O loss from CH₃O* to give CH₃* and O* on Si-terminated C49-TiSi₂(021) (a axis shortest, b axis longest) by harmonic transition-state theory on rev-vdW-DF2 (remark: this method missed its lab check on barriers) -> log10 of the forward rate coefficient in s⁻¹ at 200 °C -2.1, log10 of the forward rate coefficient in s⁻¹ at 300 °C 0.6, log10 of the forward rate coefficient in s⁻¹ at 400 °C 2.5, base-10 logarithm of the per-site reverse rate constant in s⁻¹ at 300 °C and unit coverages -9.8
cyclo[C(CHCH)CHCHCHCHCH]_ads → cyclo[C(CHC)CHCHCHCHCH]_ads + H_ads at the ruthenium (0001) surface by harmonic transition-state theory on r2SCAN+rVV10//rev-vdW-DF2 (remark: the same calculation in rev-vdW-DF2 missed its lab check on barriers) -> log10 of the forward rate coefficient in s⁻¹ at 200 °C 10.4, log10 of the forward rate coefficient in s⁻¹ at 300 °C 10.9, log10 of the forward rate coefficient in s⁻¹ at 400 °C 11.2, base-10 logarithm of the per-site reverse rate constant in s⁻¹ at 300 °C and unit coverages 7.5
the reaction Co(iPr-dad)2* → Co(iPr-dad)* + iPr-dad* on Si-terminated CoSi2(111), iPr-dad: 1,4-diisopropyl-1,4-diazabutadiene by harmonic transition-state theory on rev-vdW-DF2 (remark: this method missed its lab check on barriers; DFT didn't follow the whole path) -> log10 of the forward rate coefficient in s⁻¹ at 200 °C 7.5, log10 of the forward rate coefficient in s⁻¹ at 300 °C 8.6, log10 of the forward rate coefficient in s⁻¹ at 400 °C 9.3, base-10 logarithm of the per-site reverse rate constant in s⁻¹ at 300 °C and unit coverages -18.6, log10 of the reactive sticking coefficient at 300 °C -0.1
decomposition of surface-bound NBN to surface-bound BN and nitrogen adatom on Rh(111) by harmonic transition-state theory on RPBE//rev-vdW-DF2 -> log10 of the forward rate coefficient in s⁻¹ at 200 °C 2.6, log10 of the forward rate coefficient in s⁻¹ at 300 °C 4.4, log10 of the forward rate coefficient in s⁻¹ at 400 °C 5.7, base-10 logarithm of the per-site reverse rate constant in s⁻¹ at 300 °C and unit coverages 2.3
PH* + * → H* + P* on Ir(111), with * a surface site by harmonic transition-state theory on optB88-vdW//rev-vdW-DF2 (remark: the same calculation in rev-vdW-DF2 missed its lab check on barriers; the saddle is mainly another motion than the bond's breaking) -> log10 of the forward rate coefficient in s⁻¹ at 200 °C 9.2, log10 of the forward rate coefficient in s⁻¹ at 300 °C 9.9, log10 of the forward rate coefficient in s⁻¹ at 400 °C 10.4, base-10 logarithm of the per-site reverse rate constant in s⁻¹ at 300 °C and unit coverages 4.3
NbBr₂(a) + H(a) → NbBr(a) + HBr(a) on NbSi₂(10-12) (Si-terminated) by harmonic transition-state theory on optB88-vdW//rev-vdW-DF2 (remark: the same calculation in rev-vdW-DF2 missed its lab check on barriers; the surface itself rearranges) -> log10 of the forward rate coefficient in s⁻¹ per surface site at 200 °C, for unit coverages of the reactants -4.4, log10 of the forward rate coefficient in s⁻¹ per surface site at 300 °C, for unit coverages of the reactants -1.1, log10 of the forward rate coefficient in s⁻¹ per surface site at 400 °C, for unit coverages of the reactants 1.2
(CH₃)₃CN* dissociation to CH₃C(CH₂)(CH₃)N* + H* on Cl/Mo(110) with 7.1 Cl atoms/nm², cell cross-section 1.12 nm^2 by harmonic transition-state theory on r2SCAN+rVV10//rev-vdW-DF2 (remark: the same calculation in rev-vdW-DF2 missed its lab check on clean surfaces' barriers; the layer rearranges into a higher form than its reference, and a lower one may exist) -> log10 of the forward rate coefficient in s⁻¹ at 200 °C 3.1, log10 of the forward rate coefficient in s⁻¹ at 300 °C 4.8, log10 of the forward rate coefficient in s⁻¹ at 400 °C 5.9, base-10 logarithm of the per-site reverse rate constant in s⁻¹ at 300 °C and unit coverages 8.8
decomposition of surface-bound CH₃C(CH)O to surface-bound CH₃C(C)O and hydrogen adatom on Co(0001) by harmonic transition-state theory on rev-vdW-DF2 (remark: this method missed its lab check on barriers) -> log10 of the forward rate coefficient in s⁻¹ at 200 °C 7.9, log10 of the forward rate coefficient in s⁻¹ at 300 °C 8.9, log10 of the forward rate coefficient in s⁻¹ at 400 °C 9.7, base-10 logarithm of the per-site reverse rate constant in s⁻¹ at 300 °C and unit coverages 8.9
surface reaction SiHN(C(CH₃)(NCH₃))(CH₃)(ads) → SiN(C(CH₃)(NCH₃))(CH₃)(ads) + H(ads) on Ni(111) by harmonic transition-state theory on RPBE//rev-vdW-DF2 -> log10 of the forward rate coefficient in s⁻¹ at 200 °C 4.2, log10 of the forward rate coefficient in s⁻¹ at 300 °C 5.6, log10 of the forward rate coefficient in s⁻¹ at 400 °C 6.6, base-10 logarithm of the per-site reverse rate constant in s⁻¹ at 300 °C and unit coverages -1.0
splitting of adsorbed HCHO into adsorbed HCO and one hydrogen adatom on the silicon-terminated (10-11) plane of hexagonal MoSi₂ by harmonic transition-state theory on optB88-vdW//rev-vdW-DF2 (remark: the same calculation in rev-vdW-DF2 missed its lab check on barriers) -> log10 of the forward rate coefficient in s⁻¹ at 200 °C 3.5, log10 of the forward rate coefficient in s⁻¹ at 300 °C 5.1, log10 of the forward rate coefficient in s⁻¹ at 400 °C 6.3, base-10 logarithm of the per-site reverse rate constant in s⁻¹ at 300 °C and unit coverages 5.0, log10 of the reactive sticking coefficient at 300 °C 0.0
Al–F bond cleavage in adsorbed Al(CH₃CH(CH₂)CH₃)F to give adsorbed Al(CH₃CH(CH₂)CH₃) and F on Al/Rh-terminated RhAl(110) by harmonic transition-state theory on r2SCAN+rVV10//rev-vdW-DF2 (remark: the same calculation in rev-vdW-DF2 missed its lab check on barriers) -> log10 of the forward rate coefficient in s⁻¹ at 200 °C 4.0, log10 of the forward rate coefficient in s⁻¹ at 300 °C 5.6, log10 of the forward rate coefficient in s⁻¹ at 400 °C 6.7, base-10 logarithm of the per-site reverse rate constant in s⁻¹ at 300 °C and unit coverages 10.8
surface reaction CHOH_ads → CH_ads + OH_ads at the Al/Ir-terminated (110) surface of IrAl by harmonic transition-state theory on r2SCAN+rVV10//rev-vdW-DF2 (remark: the same calculation in rev-vdW-DF2 missed its lab check on barriers) -> log10 of the forward rate coefficient in s⁻¹ at 200 °C 7.8, log10 of the forward rate coefficient in s⁻¹ at 300 °C 8.7, log10 of the forward rate coefficient in s⁻¹ at 400 °C 9.3, base-10 logarithm of the per-site reverse rate constant in s⁻¹ at 300 °C and unit coverages 5.3
reaction cyclo[CH(Si)CHCHCHCH]* → (Cp)* + Si* on Si-terminated TiSi(210) (axes b < c < a) by harmonic transition-state theory on rev-vdW-DF2 (remark: this method missed its lab check on barriers; the saddle has no imaginary mode on a rigid slab; the saddle is mainly another motion than the bond's breaking) -> log10 of the forward rate coefficient in s⁻¹ at 200 °C 7.6, log10 of the forward rate coefficient in s⁻¹ at 300 °C 8.5, log10 of the forward rate coefficient in s⁻¹ at 400 °C 9.2, base-10 logarithm of the per-site reverse rate constant in s⁻¹ at 300 °C and unit coverages 2.9
reaction H₂O* + I* → HI* + OH* on Al-terminated θ-CuAl₂(001) by harmonic transition-state theory on r2SCAN+rVV10//rev-vdW-DF2 (remark: the same calculation in rev-vdW-DF2 missed its lab check on barriers) -> log10 of the forward rate coefficient in s⁻¹ per surface site at 200 °C, for unit coverages of the reactants 5.7, log10 of the forward rate coefficient in s⁻¹ per surface site at 300 °C, for unit coverages of the reactants 6.8, log10 of the forward rate coefficient in s⁻¹ per surface site at 400 °C, for unit coverages of the reactants 7.6, base-10 logarithm of the per-site reverse rate constant in s⁻¹ at 300 °C and unit coverages 10.4
surface decomposition of SiCl₂F₂* to SiCl₂F* + F* on the Si termination of NiSi₂(111) by harmonic transition-state theory on optB88-vdW//rev-vdW-DF2 (remark: the same calculation in rev-vdW-DF2 missed its lab check on barriers; DFT didn't follow the whole path) -> log10 of the forward rate coefficient in s⁻¹ at 200 °C 2.6, log10 of the forward rate coefficient in s⁻¹ at 300 °C 4.2, log10 of the forward rate coefficient in s⁻¹ at 400 °C 5.4, base-10 logarithm of the per-site reverse rate constant in s⁻¹ at 300 °C and unit coverages -2.0, log10 of the reactive sticking coefficient at 300 °C -8.5
the reaction CH3N(CH3)CH2C(CH3)(O)O* + O* → CH3N(CH3)CHC(CH3)(O)O* + OH* on Cu(111) by harmonic transition-state theory on RPBE//rev-vdW-DF2 -> log10 of the forward rate coefficient in s⁻¹ per surface site at 200 °C, for unit coverages of the reactants 7.5, log10 of the forward rate coefficient in s⁻¹ per surface site at 300 °C, for unit coverages of the reactants 8.8, log10 of the forward rate coefficient in s⁻¹ per surface site at 400 °C, for unit coverages of the reactants 9.6, base-10 logarithm of the per-site reverse rate constant in s⁻¹ at 300 °C and unit coverages 6.6